Computed values

We ran PBEsol on CoPtCu5 (space group Cm) (-1% biaxial strain in the (001) plane) and found that its longest Pt bond length in the first coordination shell is 2.628 angstrom and its lattice strain Δd/d0 of the (001) planes is 0.976 %.